DFT results

| Compound | Space group | Theory | Width of the Fermi-level window between the doping limits [eV] |
|---|---|---|---|
| CuPt-ordered Ga0.5Al0.5As | R3m, rhombohedral | derived from HSE06, and from the study of doping limits (r2SCAN, against HSE06's band edges) | 2.58 |
| monoclinic Sc4N2S3 | C2/m, monoclinic | derived from HSE06, and from the study of doping limits (r2SCAN, against HSE06's band edges) | 1.84 |